Computed values

compound  system  method  remark  result
reaction Ir(EtCp)(cod)* + H* → Ir(cod)* + EtCpH* on Ir(211) precovered with 5.5 H per nm²  1.82 nm² cell, EtCpH: 1-ethylcyclopentadiene, cod: 1,5-cyclooctadiene  harmonic transition-state theory on r²SCAN+rVV10//rev-vdW-DF2  the same calculation in rev-vdW-DF2 missed its lab check on clean surfaces' barriers; an adsorbate's ring lies on the surface, and has nearly left its metal; the barrier may be far too high, as the path may not begin at the reactant's lowest pose; the barrier may be too low, as DFT didn't follow the whole path; only an estimate, as no saddle converged; may be too fast, as any rise to the separated fragments isn't counted  log10 of the forward rate constant in s⁻¹ (200 °C, per site at unit coverages) -16.3; log10 of the forward rate constant in s⁻¹ (300 °C, per site at unit coverages) -10.7; log10 of the forward rate constant in s⁻¹ (400 °C, per site at unit coverages) -6.7
CH3I(ads) → CH3(ads) + I(ads) on Al-terminated NiAl(100)  -  harmonic transition-state theory on RPBE//rev-vdW-DF2  -  log10 of the forward rate constant in s⁻¹ (200 °C) 8.5; log10 of the forward rate constant in s⁻¹ (300 °C) 9.2; log10 of the forward rate constant in s⁻¹ (400 °C) 9.7; log10 of the backward rate constant in s⁻¹ (300 °C, per site at unit coverages) -10.8; log10 of the reaction probability per collision from the gas (300 °C) -4.1
reaction N2H4* → 2 NH2* on Ru(10-15) precovered with 2.4 Me-amd per nm²  1.69 nm² cell, Me-amd: N,N'-dimethylacetamidinate  harmonic transition-state theory on RPBE//rev-vdW-DF2  -  log10 of the forward rate constant in s⁻¹ (200 °C) 9.7; log10 of the forward rate constant in s⁻¹ (300 °C) 10.3; log10 of the forward rate constant in s⁻¹ (400 °C) 10.7; log10 of the backward rate constant in s⁻¹ (300 °C, per site at unit coverages) -4.7
cyclo[CCCH2CHCCHCHCH](ads) + O(ads) → cyclo[CCCHCHCCHCHCH](ads) + OH(ads) on Rh(100)  -  harmonic transition-state theory on RPBE//rev-vdW-DF2  -  log10 of the forward rate constant in s⁻¹ (200 °C, per site at unit coverages) 1.4; log10 of the forward rate constant in s⁻¹ (300 °C, per site at unit coverages) 3.3; log10 of the forward rate constant in s⁻¹ (400 °C, per site at unit coverages) 4.7; log10 of the backward rate constant in s⁻¹ (300 °C, per site at unit coverages) 3.6
SiH2I2* → SiHI2* + H* on a RuSi(110) slab (CsCl type, Ru/Si-terminated) with a preadsorbed O coverage of 12.3 nm⁻²  in-plane cell area 0.97 nm²  harmonic transition-state theory on r²SCAN+rVV10//rev-vdW-DF2  the same calculation in rev-vdW-DF2 missed its lab check on clean surfaces' barriers; the surface itself rearranges; the layer rearranges into a lower form than its reference; it may split as it lands; the layer has a lower arrangement that the search missed; counts from the reactant's rearranged layer; the search may have missed a lower arrangement of the layer; may include a further rebuilding of the surface  log10 of the forward rate constant in s⁻¹ (200 °C) 1.6; log10 of the forward rate constant in s⁻¹ (300 °C) 3.5; log10 of the forward rate constant in s⁻¹ (400 °C) 4.8
the reaction SiH2CH3* → CH3* + SiH2* on Ni/Si-terminated NiSi(010) (axes b < a < c)  -  harmonic transition-state theory on RPBE//rev-vdW-DF2  a bond is so stretched that an adsorbate may be little more than its pieces  log10 of the forward rate constant in s⁻¹ (200 °C) 2.1; log10 of the forward rate constant in s⁻¹ (300 °C) 4.0; log10 of the forward rate constant in s⁻¹ (400 °C) 5.3
reaction CH3CH(CH3)CH3* → CH3CH(CH2)CH3* + H* on Al-terminated D023-ZrAl3(110)  -  harmonic transition-state theory on r²SCAN+rVV10//rev-vdW-DF2  the same calculation in rev-vdW-DF2 missed its lab check on barriers  log10 of the forward rate constant in s⁻¹ (200 °C) -1.8; log10 of the forward rate constant in s⁻¹ (300 °C) 0.6; log10 of the forward rate constant in s⁻¹ (400 °C) 2.3; log10 of the backward rate constant in s⁻¹ (300 °C, per site at unit coverages) 2.0; log10 of the reaction probability per collision from the gas (300 °C) -11.7
the reaction Ti(N(CH3)2)3(Cp)* → Ti(N(CH3)2)2(Cp)* + N(CH3)2* on Si-terminated C54-TiSi2(111) precovered with 3.3 N(CH3)2 per nm²  1.82 nm² cell  harmonic transition-state theory on RPBE//rev-vdW-DF2  may be too fast, as any rise to the separated fragments isn't counted; the reactant is unbound in this method, so this means little  log10 of the forward rate constant in s⁻¹ (200 °C) -15.7; log10 of the forward rate constant in s⁻¹ (300 °C) -11.1; log10 of the forward rate constant in s⁻¹ (400 °C) -7.8
the reaction SiH3Cl* → SiH2Cl* + H* on Si-terminated CoSi2(111) precovered with 2.7 Me-amd per nm²  1.49 nm² cell, Me-amd: N,N'-dimethylacetamidinate  harmonic transition-state theory on r²SCAN+rVV10//rev-vdW-DF2  the same calculation in rev-vdW-DF2 missed its lab check on clean surfaces' barriers; the layer has a lower arrangement that the search missed; DFT didn't follow the whole path  log10 of the forward rate constant in s⁻¹ (200 °C) 8.4; log10 of the forward rate constant in s⁻¹ (300 °C) 9.1; log10 of the forward rate constant in s⁻¹ (400 °C) 9.5
reaction Co(tmeda)Cl2* → Co(tmeda)Cl* + Cl* on Co/Si-terminated CoSi(100) precovered with 10.2 H per nm²  1.56 nm² cell, tmeda: tetramethylethylenediamine  harmonic transition-state theory on RPBE//rev-vdW-DF2  may be too fast, as any rise to the separated fragments isn't counted; the reactant is unbound in this method, so this means little  log10 of the forward rate constant in s⁻¹ (200 °C) 13.0; log10 of the forward rate constant in s⁻¹ (300 °C) 13.1; log10 of the forward rate constant in s⁻¹ (400 °C) 13.1
reaction Ti(CH3CH(CH2)CH3)CpCl2* → TiCpCl2* + CH3CH(CH2)CH3* on Al-terminated Al3Ti(110)  -  harmonic transition-state theory on optB88-vdW//rev-vdW-DF2  the same calculation in rev-vdW-DF2 missed its lab check on barriers; an adsorbate's ring lies on the surface, and has nearly left its metal; the saddle is mainly another motion than the bond's breaking  log10 of the forward rate constant in s⁻¹ (200 °C) 5.8; log10 of the forward rate constant in s⁻¹ (300 °C) 7.1; log10 of the forward rate constant in s⁻¹ (400 °C) 8.0
reaction Al(EtCp)I* → Al(EtCp)* + I* on Al-terminated Ni2Al3(10-11)  -  harmonic transition-state theory on optB88-vdW//rev-vdW-DF2  the same calculation in rev-vdW-DF2 missed its lab check on barriers  log10 of the forward rate constant in s⁻¹ (200 °C) 11.4; log10 of the forward rate constant in s⁻¹ (300 °C) 11.6; log10 of the forward rate constant in s⁻¹ (400 °C) 11.7; log10 of the backward rate constant in s⁻¹ (300 °C, per site at unit coverages) 8.9